Computed values

HSE06 gives V_O + N near the interface of a-SiO2 on a-InGaZnO4 (model 2) (a-InGaZnO4 side of interface 2, d = 1.3 Å) (remark: one site in one model; a metastable level; the glass itself may hold the carrier; includes a wider rearrangement of the stack; an unsure charge correction; this method missed its lab check) an ε(+5/+4) − E_VBM, a-InGaZnO4 of 1.79 eV.
TASK gives V_O–N complex near the a-Al2O3/a-InGaZnO4 interface (a-InGaZnO4 side of interface 2, d = 2.5 Å) (remark: one site in one model; the defect moves or rebonds away from this site; includes a wider rearrangement of the stack; an unsure charge correction; the same calculation in HSE06 missed its lab check) an ε(+4/-1) − E_VBM, a-InGaZnO4 of 1.06 eV.